Computed values

reaction Rh(EtCp)(chd)* → Rh(cyclo[C(CHCH3)CHCHCHCH])(chd)* + H* on Rh(211) precovered with 1.1 (EtCp) per nm², 1.78 nm² cell, chd: 1,3-cyclohexadiene | r2SCAN+rVV10//rev-vdW-DF2 (remark: the same calculation in rev-vdW-DF2 missed its lab check on clean surfaces' barriers; DFT didn't follow the whole path; the slab's lower magnetic state isn't used; it binds differently on the clean surface) | transition-state energy relative to that on the clean surface, both referenced to the gas phase 0.35 eV
elementary step CC(O)O* → CO₂* + C* over Ru(101̄5) in the presence of 14.8 preadsorbed O* per nm², supercell area of 1.35 nm² | RPBE//rev-vdW-DF2 (remark: the layer rearranges into a higher form than its reference, and a lower one may exist; the search may have missed a lower arrangement of the layer; it binds differently on the clean surface) | transition-state energy relative to that on the clean surface, both referenced to the gas phase 3.26 eV
reaction Ir(C2H4)2(acac)* → Ir(CH3C(O)CC(CH3)O)(C2H4)2* + H* on Ir(211) precovered with 2.2 Si per nm², 1.82 nm² cell, acac: acetylacetonate | r2SCAN+rVV10//rev-vdW-DF2 (remark: the same calculation in rev-vdW-DF2 missed its lab check on clean surfaces' barriers; the clean surface's value is doubtful; it binds differently on the clean surface) | transition-state energy relative to that on the clean surface, both referenced to the gas phase -0.80 eV